F at the Σ9 (221)[11̄0] symmetric tilt grain boundary in fcc Ir (dopant on Ir site, 2.25 dopant atoms/nm²) was studied in DFT (r2SCAN), where its nearest-neighbour F–Ir spacing (minimum) equals 2.00 Å, its Bader charge of the F solute equals -0.66 e and its increase in normal expansion over the pure, solute-free grain boundary equals -0.08 Å.